Simulation summary

Crystal & Symmetry & Method & Remark & Result \\
\hline
CdTe (100)/MgTa$_2$O$_6$ (100) heterostructure & - & r2SCAN+rVV10 with HSE06 band edges & - & ΔE$_v$ (film relative to the substrate) 3.56 eV; ΔE$_c$ (film relative to the substrate) 0.407 eV \\
Pm-3m KMgF3(110) on P42/mnm CoF2(100) & - & r2SCAN+rVV10 with HSE06 band edges & - & ΔE$_v$ (film relative to the substrate) -2.95 eV; ΔE$_c$ (film relative to the substrate) 1.88 eV \\
bilayer NbCoTe4 & - & r2SCAN+rVV10 & this method failed a lab check: work of separation & interlayer separation energy 0.359 J m-2 \\
Fe(110) on Nb2O5(100) (B-type pentoxide structure) & - & r2SCAN+rVV10 with HSE06 band edges & - & Schottky barrier to the conduction band 0.694 eV \\
Ag$_2$F (01$\bar{1}$1) on a La$_2$O$_2$Te (103) substrate & - & r2SCAN+rVV10 & this method failed a lab check: work of separation & work of interfacial separation 1.21 J m-2 \\
Sr2BeSi2O7 & P42/mnm & r²SCAN & - & shear modulus of elasticity 53 GPa; E 137 GPa \\
Rh(001) on Y2Si2O7(110) (thortveitite structure) & - & r2SCAN+rVV10 with HSE06 band edges & - & Schottky barrier to the conduction band 2.86 eV \\
BeO (11$\bar{2}$0)/RbLaSe$_2$ (10$\bar{1}$4) heterostructure & - & r2SCAN+rVV10 with HSE06 band edges & - & ΔE$_v$ (film relative to the substrate) -3.26 eV; ΔE$_c$ (film relative to the substrate) 3.46 eV \\